| Compound | Space group | Functional | Density of states within about 0.4 eV of the Fermi level [states/eV per atom] |
|---|---|---|---|
| AlCu2Sc3 | #123 | rev-vdW-DF2 | 0.779 |